With HSE, we obtain for In3AlN4 in Cm a magnetic moment of 0.00 μB per atom.
With r2SCAN+rVV10, we obtain for a Zr2Nb2Pt(110) slab in I4/mmm a surface energy of 2.18 J/m².
With r²SCAN, we obtain for Ni2HfGe in Fm-3m a density of 11.25 g/cm³, an energy above competing phases of 165 meV/atom, a cohesive energy of 5.37 eV/atom and a states at Fermi level of 0.44 per eV per atom.
With r2SCAN+rVV10, we obtain for a Ta8Ru(10-10) slab in R-3 a work function of 4.84 eV.
With r²SCAN, we obtain for a Hf5O2N5(31-3) slab in C2/m a work function of 2.69 eV.
Calculations on Mn3Al2Ge in Cmmm with r²SCAN yield a root-mean-square Fermi velocity of 4.21 10⁵ m/s, a plasma frequency along a of 3.73 eV, a plasma frequency along b of 3.14 eV and a plasma frequency along c of 4.15 eV.
Calculations on Ag2HgGeTe4 in I-4 with r2SCAN+rVV10 yield a density of 6.55 g/cm³, an energy above competing phases of 7 meV/atom and a cohesive energy of 2.73 eV/atom.
With r²SCAN, we obtain for Ti2InN in P63/mmc an elongation of the equilibrium shape of 1.26, a flatness of the equilibrium shape of 1, a share of the equilibrium shape on its main form of face of 42.8 %, a mean surface energy of the equilibrium shape of 1.64 J/m², a formation energy of a 5 nm particle of -1.020 eV per atom and a sphericity of the equilibrium shape of 0.92.